DFT results

amorphous Si3N4 with 4.3 NH2 and 4.3 NH per nm², etch step (*N)3Si(NH2) + HF(g) + HF(g) → (*N)3SiF + HF(g) + NH3(g) (HF replacing NH2, with a second HF as the proton's relay), starting geometry around one Si atom: Si-N bonds of 1.73, 1.73, 1.79 and 1.79 Å, in a cell of 1.16 nm²
functional: r2SCAN+rVV10
remark: one patch of a glass that a learned potential made; one site of one small amorphous model; the saddle covers only a later part of the step; the surface is metastable, as it has a lower form
zero-point correction to the activation barrier from the adsorbed state: 0.01 eV
zero-point contribution to the energy of the transition state above the separated reactants: 0.20 eV

a-SiO2 with 4.1 surface OH sites per nm², etch step (*O)3SiF + PF5(g) → (*O)2SiF2 + *OPF4 (PF5 breaking the Si-O back bond), Si site with initial bond lengths Si-F 1.58 Å and Si-O 1.60, 1.61, 1.63 Å, breaking the 1.60 Å bond, 1.45 nm² cell
functional: r2SCAN+rVV10
remark: one patch of a glass that a learned potential made; one site of one small amorphous model; the reference surface relaxed to a lower form; the surface is metastable, as it has a lower form
ZPE correction to the activation energy from the adsorbed state: 0.01 eV
zero-point energy difference, transition state minus isolated reactants: 0.03 eV
vibrational zero-point correction to ΔE_ads of the unreacted molecule: 0.02 eV
ΔE_ZPE for forming the product from the separated reactants: 0.02 eV

clean Ge(001) 2×1, reaction PH2C(CH3)3(g) → PHC(CH3)3* + H* (dissociative adsorption) at the two atoms of one dimer (bare Ge and bare Ge), A = 2.56 nm² per surface cell
functional: r2SCAN+rVV10
zero-point energy correction to the activation energy from the adsorbed state: -0.11 eV
zero-point vibrational contribution to the energy of the activated complex, relative to the separated reactants: -0.07 eV
zero-point vibrational contribution to ΔE_ads in the pre-reaction state: 0.04 eV
difference in zero-point energy between the product and the separated reactants (product minus reactants): -0.01 eV

Si(110), with one F on each top Si atom, etch step (*Si)(*SiF)2SiF + F2(g) → (*Si)(*SiF)SiF2 + *SiF2 (F2 breaking the Si-Si chain bond), 1.25 nm² cell
functional: r2SCAN+rVV10
ZPE correction to the activation energy from the adsorbed state: -0.02 eV
zero-point energy difference, transition state minus isolated reactants: -0.01 eV
vibrational zero-point correction to ΔE_ads of the unreacted molecule: 0.02 eV

Si0.5Ge0.5(100), with OH on each dimer's Si and H on its Ge, on alternate sides of the row, etch step (*GeH)(*Si)2Si(OH) + HF(g) + H2O(g) → (*GeH)(*Si)2SiF + H2O(g) + H2O(g) (HF replacing OH, with H2O as the proton's relay), at the Si that starts bonded to O at 1.66, Si at 2.35, Si at 2.36 and Ge at 2.47 Å, whose 1.66 Å bond breaks, 1.22 nm² cell
functional: r2SCAN+rVV10
remark: one random arrangement of the alloy; the saddle covers only part of the step
ZPE correction to the activation energy from the adsorbed state: -0.01 eV
zero-point energy difference, transition state minus isolated reactants: 0.18 eV